DFT results

| crystal | symmetry | case | method | remark | result |
|---|---|---|---|---|---|
| CdZn2STe2 | P3m1, #156 | - | PBEsol+D3(BJ) | - | theoretical band-gap energy 0.73 eV |
| BaMnO3 | R3m | N substituting for O (site 3 of 3), 1 in 18 | r2SCAN meta-GGA | doubtful | total magnetization of the cell 5 μ_B; maximum site-projected spin moment 2.570 μ_B |
| Ni6InGa | P4/mmm, #123 | - | r2SCAN meta-GGA | - | magnetic moment per atom 0.22 μB per atom |
| Ir3PtAl4(110) slab | P4/mmm, #123 | 6.2 Å thick | HISS | doubtful: it includes the strain energy of another functional's geometry | surface energy per unit area 2.49 J/m^2 |
| TiTa6Nb2 | P-3m1, #164 | - | HISS | - | density of states N(E) averaged over approximately E_F ± 0.4 eV 0.986 states/eV per atom |
| MnFeNiGa | F-43m | (110) surface, 6.0 Å film | DFT (PBEsol) | doubtful | surface energy per unit area 2.27 J/m^2 |
| Mg2Zn2S3Se | Pm, #6 | Te atom occupying a S lattice site (site 1 of 3), site fraction 1/12 | DFT (PBEsol) | - | theoretical largest E_g near the Fermi energy 2.157 eV; theoretical gap between the highest occupied and lowest unoccupied levels 2.157 eV |
| CdHg2ZnS4(11-20) slab | P3m1, #156 | 10.1 Å thick | DFT (PBEsol) | - | surface energy per unit area 0.27 J/m^2 |
| CeTeCl | - | (001) film, about 8 Å thick, with S for the outermost Te | r2SCAN meta-GGA | - | density of states N(E) averaged over approximately E_F ± 0.2 eV 1.817 states/eV per atom; near-E_F spin polarization 100 %; maximum site-projected spin moment 1.019 μ_B |
| Mg4YAu5 | P4/mmm, #123 | Ga atom occupying an Au lattice site (site 1 of 3), site fraction 1/20 | DFT (PBEsol) | - | substitutional energy 0.80 eV |
| orthorhombic perovskite scandium aluminate | - | Br atom occupying an O lattice site (site 1 of 2), site fraction 1/24 | optB88-vdW | doubtful: the cell, or its vacuum, may be too small for this result | maximum site-projected spin moment 0.394 μ_B |
| BaRuIrGe2(100) slab | I-4m2, #119 | 17.1 Å thick | HSE06 hybrid DFT | - | density of states N(E) averaged over approximately E_F ± 0.2 eV 0.291 states/eV per atom |
| perovskite YGaO3(100) slab | - | 8.3 Å thick | HSE06 hybrid DFT | - | theoretical direct gap E_g,dir 4.220 eV |
| La3Ag2Ga4 | C2/m, #12 | - | PET-OMat-S (machine-learned potential) | without LO-TO splitting | top zone-centre optical mode 181 1/cm |
| Nb2W5 | R-3m | (0001) surface, 6.4 Å film | PBEsol+DMFT | - | largest screened d-shell local moment in the paramagnetic phase 0.000 μ_B; highest instantaneous on-site magnetic moment of the d electrons 1.704 μ_B; mass enhancement m*/m 1.016 |
| HfSnO4 | Pmmm, #47 | La atom occupying a Hf lattice site (site 2 of 2), site fraction 1/4 | HSE06 hybrid DFT | doubtful: it includes the strain energy of another functional's geometry | substitutional energy 5.48 eV |